First-principles data

Crystal  Symmetry  Case  Theory  Remark  Magnetic moment per atom [Bohr magnetons per atom]  lab value
tetragonal MgCuFeMo  P4mm  in the MoFeCuIn lattice  PBEsol  -  0.44  -
rhombohedral Ni$_2$CoFe  R3m  -  rSCAN  -  1.55  -
monoclinic Mn$_3$Ti$_5$Li$_4$O$_{16}$  Cm  -  PBE+U  -  0.18  -
orthorhombic AlCu$_2$Co  Cmmm  -  LDA  -  0.30  -
YFeO3  P63/mmc  -  r2SCAN  not the ground state  1.00  -
hexagonal MnNiP  P$\bar{6}$2m  -  PBEsol  -  0.74  -
hexagonal Ta$_2$TiCN$_2$  P$\bar{6}$m2  -  PBEsol  doubtful  0.11  -
orthorhombic FeCuCl$_4$  Cmmm  -  PBEsol  -  0.73  -
rhombohedral Mn$_3$CuLi$_2$O$_8$  R$\bar{3}$m  -  r2SCAN  -  0.71  -
trigonal Re$_2$NiRbO$_8$  P$\bar{3}$  -  r2SCAN  -  0.08  -
hexagonal Mn$_3$Ge  P6$_3$/mmc  -  PBE  -  1.20  Mn3Ge (D0_22, I4/mmm): saturation moment per atom 0.23 μB (298 K, composition Mn3.4Ge)
VBiTe$_3$  -  sheet  r²SCAN+D3(BJ)  -  0.40  -